DFT results

PtTe2/single-layer BiOI | r2SCAN+rVV10 with HSE06 band edges (remark: this method failed a lab check: a barrier's change between two contacts, against spectra) | electron barrier -0.328 eV
Ni (100)/single-layer BiOI | r2SCAN+rVV10 with HSE06 band edges (remark: this method failed a lab check: a barrier's change between two contacts, against spectra) | electron barrier -0.558 eV
Pm-3m Ni3Ge(111) on Fm-3m PbSe(111) | r2SCAN+rVV10 with HSE06 band edges (remark: this method failed a lab check: a barrier's change between two metals on one substrate) | electron barrier -0.05 eV
I41md NbP (001)/I-4 BPO4 (100) stack | r2SCAN+rVV10 with HSE06 band edges (remark: this method failed a lab check: a barrier's change between two metals on one substrate) | electron barrier 2.50 eV | hole barrier 7.14 eV